| formula | symmetry | method | result |
|---|---|---|---|
| ZrHgTlF7 | No. 63 | DFT (r2SCAN) | mean Bader basin volume V_Bader of Tl 31.9 Å3; mean Bader basin volume V_Bader of Hg 17.4 Å3; mean Bader basin volume V_Bader of Zr 9.5 Å3; mean Bader basin volume V_Bader of F 15.2 Å3 |
| HfZrRuRh | F-43m | DFT (r2SCAN) | mean Bader basin volume V_Bader of Hf 13.4 Å3; mean Bader basin volume V_Bader of Zr 13.0 Å3; mean Bader basin volume V_Bader of Ru 21.7 Å3; mean Bader basin volume V_Bader of Rh 20.9 Å3 |
| CuIr4La2As3 | No. 115 | DFT (r2SCAN) | mean Bader basin volume V_Bader of La 19.8 Å3; mean Bader basin volume V_Bader of Ir 20.6 Å3; mean Bader basin volume V_Bader of Cu 12.2 Å3; mean Bader basin volume V_Bader of As 16.2 Å3 |
| V3HfC2As2 | No. 156 | DFT (r2SCAN) | mean Bader basin volume V_Bader of Hf 12.1 Å3; mean Bader basin volume V_Bader of V 8.8 Å3; mean Bader basin volume V_Bader of C 12.0 Å3; mean Bader basin volume V_Bader of As 19.5 Å3 |
| CrSr3N4 | No. 31 | DFT (r2SCAN) | mean Bader basin volume V_Bader of Sr 19.5 Å3; mean Bader basin volume V_Bader of Cr 8.2 Å3; mean Bader basin volume V_Bader of N 19.6 Å3 |
| InAg6MgBa2 | No. 12 | DFT (r2SCAN) | mean Bader basin volume V_Bader of Ba 31.1 Å3; mean Bader basin volume V_Bader of Mg 9.4 Å3; mean Bader basin volume V_Bader of Ag 28.7 Å3; mean Bader basin volume V_Bader of In 28.6 Å3 |
| YHf2ZrN4 | Imma | DFT (r2SCAN) | mean Bader basin volume V_Bader of Y 12.3 Å3; mean Bader basin volume V_Bader of Hf 11.1 Å3; mean Bader basin volume V_Bader of Zr 12.4 Å3; mean Bader basin volume V_Bader of N 13.0 Å3 |
| K3Au5Pb | Imma | DFT (r2SCAN) | mean Bader basin volume V_Bader of K 20.9 Å3; mean Bader basin volume V_Bader of Au 28.3 Å3; mean Bader basin volume V_Bader of Pb 34.4 Å3 |
| orthorhombic VO5S | - | r2SCAN+U | mean Bader basin volume V_Bader of V 7.3 Å3; mean Bader basin volume V_Bader of S 3.3 Å3; mean Bader basin volume V_Bader of O 14.4 Å3 |
| SnAl4S7 | No. 31 | DFT (r2SCAN) | mean Bader basin volume V_Bader of Al 5.2 Å3; mean Bader basin volume V_Bader of Sn 31.0 Å3; mean Bader basin volume V_Bader of S 33.4 Å3 |
| Pa2LiO5 | No. 15 | DFT (r2SCAN) | mean Bader basin volume V_Bader of Li 2.8 Å3; mean Bader basin volume V_Bader of Pa 15.4 Å3; mean Bader basin volume V_Bader of O 12.4 Å3 |
| AsO2 | No. 15 | DFT (r2SCAN) | mean Bader basin volume V_Bader of As 9.4 Å3; mean Bader basin volume V_Bader of O 11.0 Å3 |
| AlNi14Mo | No. 123 | DFT (r2SCAN) | mean Bader basin volume V_Bader of Mo 12.6 Å3; mean Bader basin volume V_Bader of Ni 11.2 Å3; mean Bader basin volume V_Bader of Al 4.9 Å3 |
| Ga2IrSc | No. 11 | DFT (r2SCAN) | mean Bader basin volume V_Bader of Sc 11.2 Å3; mean Bader basin volume V_Bader of Ir 24.2 Å3; mean Bader basin volume V_Bader of Ga 15.7 Å3 |
| GaAu4Ag2 | No. 65 | DFT (r2SCAN) | mean Bader basin volume V_Bader of Ag 17.7 Å3; mean Bader basin volume V_Bader of Au 20.1 Å3; mean Bader basin volume V_Bader of Ga 12.2 Å3 |
| AlCu3Ti2 | No. 194 | DFT (r2SCAN) | mean Bader basin volume V_Bader of Ti 12.0 Å3; mean Bader basin volume V_Bader of Cu 16.5 Å3; mean Bader basin volume V_Bader of Al 10.0 Å3 |
| C8H10CuN6S2 | No. 2 | r2SCAN+rVV10 | mean Bader basin volume V_Bader of Cu 11.1 Å3; mean Bader basin volume V_Bader of C 9.3 Å3; mean Bader basin volume V_Bader of N 14.9 Å3; mean Bader basin volume V_Bader of H 5.4 Å3; mean Bader basin volume V_Bader of S 29.9 Å3 |
| Al4Zn2Ti3 | No. 12 | DFT (r2SCAN) | mean Bader basin volume V_Bader of Ti 12.1 Å3; mean Bader basin volume V_Bader of Zn 20.8 Å3; mean Bader basin volume V_Bader of Al 15.4 Å3 |
| Cu2NiSc3 | No. 65 | DFT (r2SCAN) | mean Bader basin volume V_Bader of Sc 11.3 Å3; mean Bader basin volume V_Bader of Ni 21.9 Å3; mean Bader basin volume V_Bader of Cu 21.6 Å3 |
| NiCu2TeO6 | No. 24 | r2SCAN+U | mean Bader basin volume V_Bader of Cu 9.9 Å3; mean Bader basin volume V_Bader of Ni 9.7 Å3; mean Bader basin volume V_Bader of Te 8.7 Å3; mean Bader basin volume V_Bader of O 11.8 Å3 |
| Al15AuCu4La5 | No. 107 | DFT (r2SCAN) | mean Bader basin volume V_Bader of La 22.8 Å3; mean Bader basin volume V_Bader of Cu 25.7 Å3; mean Bader basin volume V_Bader of Au 35.0 Å3; mean Bader basin volume V_Bader of Al 16.3 Å3 |
| Nb6GdKCl18 | No. 146 | r2SCAN+rVV10 | mean Bader basin volume V_Bader of K 22.3 Å3; mean Bader basin volume V_Bader of Gd 16.3 Å3; mean Bader basin volume V_Bader of Nb 13.7 Å3; mean Bader basin volume V_Bader of Cl 27.3 Å3 |
| MnBi2SbO8 | No. 65 | r2SCAN+U | mean Bader basin volume V_Bader of Bi 14.6 Å3; mean Bader basin volume V_Bader of Mn 9.1 Å3; mean Bader basin volume V_Bader of Sb 9.4 Å3; mean Bader basin volume V_Bader of O 13.7 Å3 |
| NiPt6Cu5 | P2/m | DFT (r2SCAN) | mean Bader basin volume V_Bader of Ni 9.9 Å3; mean Bader basin volume V_Bader of Pt 16.8 Å3; mean Bader basin volume V_Bader of Cu 10.0 Å3 |